crystal  system  method  shortest bond from adsorbate N to surface Ir [Å]
NO adsorbed on Ir(111)-(2×2)-O with 0.25 ML O in fcc hollows  non-dissociative adsorption, θ = 0.98 nm⁻²  RPBE  1.77